Simulation summary

the reaction Ru(PhEt)* + O* → Ru(cyclo[C(CHCH3)CHCHCHCHCH])* + OH* on Ru(0001) (PhEt: ethylbenzene) was studied in harmonic transition-state theory on rev-vdW-DF2 (remark: this method missed its lab check on barriers; the barrier may be too low, as DFT didn't follow the whole path), where its log10 of the forward reaction rate per site in s⁻¹ at unit coverages and 200 °C equals -0.8, its log10 of the forward reaction rate per site in s⁻¹ at unit coverages and 300 °C equals 1.6, its log10 of the forward reaction rate per site in s⁻¹ at unit coverages and 400 °C equals 3.3 and its log10 of the site-normalized backward rate constant in s⁻¹ at unit coverages, 300 °C equals 2.6.

A free-standing 0.84 nm thick (10-10) film of MoP (P-6m2) (6 atomic layers, unlike faces with the top one P-terminated, with 9.7 N atoms/nm² adsorbed in an ordered layer on the top face, 300 K, current along [0001], by projection on atomic spheres) was studied in r²SCAN (remark: the adsorbed layer is unstable against desorbing as molecules), where its fraction of the ballistic conductance carried by layer 6 from the top (Mo) equals 35.3 %.

The jump of one host W atom into a neighboring W vacancy in W (Im-3m) (2.74 Å jump with fractional vector 0.5, 0.5, 0.5) was studied in RPBE (remark: not checked against measurements), where its forward hop barrier equals 1.80 eV.

Within r2SCAN+rVV10, Sr-doped monoclinic Hf₀.₅Zr₀.₅O₂ (P21/c) with Sr on 3.12% of cation sites and charge-compensating vacancies on 1.56% of O sites (+2% biaxial strain relative to the polar phase's (111) plane, lowest-energy orientation for this phase, one Zr₁₆Hf₁₅SrO₆₃ SQS cell) is found to have an effective coordination number (ECN) of O of 3.3 and an average length of bonds to O of 2.129 Å.

Within PBEsol ΔSCF on r2SCAN+rVV10 geometries, a Cl atom (bonded to Ti, and to Al of the surface; Cl-Ti 2.66 Å, Cl-surface Al 2.30 Å) of intact adsorbed TiCl4 on a-Al₂O₃ with F coverage of 7.2 nm⁻² (surface coverage 0.90 nm⁻²) (remark: not checked against measurements; one small patch, and a learned potential made the glass; the surface is metastable, as it has a lower form; partly dissociated, with a bond stretched by over 18%; a bond of the surface opens) is found to have a Cl 2p3/2 binding energy shift relative to Cl bonded to Ti in gas-phase TiCl₄ of -0.04 eV.

Within DFT-LDA, Gd-substituted polar orthorhombic Hf₀.₅Zr₀.₅O₂ with Gd on 6.25% of cation sites and 1.56% of the O sites vacant to compensate it ((111)-oriented film at 0% epitaxial strain, biaxial, one Hf₁₅Zr₁₅Gd₂O₆₃ special quasirandom structure, uniform switching through the Pbcm phase, oxygen ions passing through the cation planes) (remark: not checked against measurements) is found to have a ΔEsw (switching barrier) of 144.9 meV per formula unit, an energy difference between the reversed and initial states at fixed dopant positions of 3.3 meV per formula unit and a spontaneous polarisation along c, taken as half the switched charge of 66.1 μC/cm2.

Within PW6B95-D3(BJ)//ωB97X-D3(BJ), the product complex of the gas-phase ligand exchange TiF4 + Zn(C2H5)2 → Ti(C2H5)F3 + Zn(C2H5)F (singlet) (remark: not checked against measurements) is found to have a 298 K enthalpy referenced to the isolated reactants of -37.2 kJ/mol.

Within GGA-PBEsol, RP Sr₅Ti₄O₁₃ ((001) film clamped to the lattice of SrRuO3, space group Cc, the ideal Ruddlesden-Popper cell's axes a ≤ b, single domain at 0 K and fixed strain) (remark: the same calculation in r2SCAN+rVV10 missed its lab check; functionals disagree on whether it's polar; the cell is polar, so this may be a frozen ferroelectric's response; its symmetry isn't settled; r2SCAN+rVV10 missed a lab check of how strain shifts anatase's soft mode) is found to have an out-of-plane polarization change ΔP⊥ under a field of 1 MV/cm applied in the softer sense of 4.28 μC/cm2 and a stored energy density U (E = 1 MV/cm, out of plane, softer polarity) of 2.10 J/cm³.

Within RPBE, the jump of one host Ti atom into a neighboring Ti vacancy in TiAl (P4/mmm) (2.81 Å jump with fractional vector 1, 0, 0) (remark: not checked against measurements; not relaxed in its magnetic state) is found to have a forward hop barrier of 1.04 eV.

A surface O atom (bonded to H and Zn, and to Sn of the adsorbate; donating an H bond to O; 0.5 Å above the adsorbate-free surface's top heavy atom) beside the adsorbed product of the step O-H* + Sn(NMe2)4 → O-Sn(NMe2)3* + HNMe2 on hydroxylated wurtzite ZnO(0001) (5.6 bridging OH/nm²) (surface coverage 0.92 nm⁻²) was studied in HSE06 ΔSCF on r2SCAN+rVV10 geometries (remark: its lab check passed, but had no case like this; the slab has an unscreened polarization field; the slab's own field lowers the top's lines by roughly 0.2 eV against the substrate's; the product may have lower forms), where its O 1s binding energy (referenced to the vacuum level of the adsorbate-free surface, calibrated to one measured line) equals 534.45 eV and its XPS chemical shift of O 1s from the substrate component equals 1.34 eV.

The reaction In* + 3 HCl(g) + THF(g) → In vacancy holding 3 H + InCl3(THF)(g) at a top In atom (originally bonded to 5 O) on bare bixbyite In2O3(111) (1.78 nm² cell) was studied in HSE06-D3(BJ)//r2SCAN+rVV10 (remark: not checked against measurements; the last uptake includes an O atom's return to its site), where its overall reaction energy, normalized per atom removed equals -2.54 eV.

the aqueous-phase hydrolysis of the Si-N linkage by H₃O⁺ in the Si(NH₂)₃-NHSi(CH₃)₃ cluster representing SiCN (1 M etchant, 3 more waters treated explicitly, associative channel) was studied in r2SCAN-D4/SMD//B3LYP-D4 (remark: this method missed its lab check; the vibrations don't confirm a saddle), where its G_rel of the 6th TS (Si–N bond scission, T = 25 °C, zero at separated reactants) equals -44.5 kJ/mol.